First-principles data

Calculations on an S atom (in CH3OS; bonded to O and C, and to 2 Mo of the surface) of reacted MeSO3H (split into CH3OS (on Mo), O (on Mo) and OH (on Mo)) on bare Mo(110) (coverage 0.89 per nm²) with r²SCAN+rVV10 (remark: other products may be lower) yield a S–O bond length of 1.60 Å, a S–C bond length of 1.80 Å, a shortest adsorbate–surface S–Mo distance of 2.37 Å, a longest S–Mo bond length to the surface of 2.40 Å and a vertical distance above the highest heavy atom of the adsorbate-free surface of 1.9 Å. Calculations on an S atom (bonded to 2 O, and to Co of the surface) of intact adsorbed SO2 on pristine CoSi2(111) terminated by a complete Si–Co–Si triple layer (coverage = 0.91/nm2) with r²SCAN+rVV10 yield a S–O bond length of 1.63 Å, an adsorbate–surface S–Co bond length of 2.15 Å and a vertical distance above the highest heavy atom of the adsorbate-free surface of 1.5 Å. Calculations on an S atom (in OS; bonded to O, and to Si and Ni of the surface) of reacted SOCl2 (split into OS (on Ni and Si) and 2 × Cl (on Si)) on bare NiSi(010), in the setting Pnma, whose b is the shortest axis (coverage 0.89 per nm²) with r²SCAN+rVV10 (remark: the thin slab distorts; the surface is metastable, as it has a lower form; other products may be lower) yield a S–O bond length of 1.68 Å, an adsorbate–surface S–Si bond length of 2.28 Å, an adsorbate–surface S–Ni bond length of 2.39 Å and a vertical distance above the highest heavy atom of the adsorbate-free surface of 1.6 Å. Calculations on an S atom (bonded to 2 O) of gaseous sulfur dioxide (SO2) (isolated, in vacuum) with r²SCAN+rVV10 yield a S–O bond length of 1.44 Å.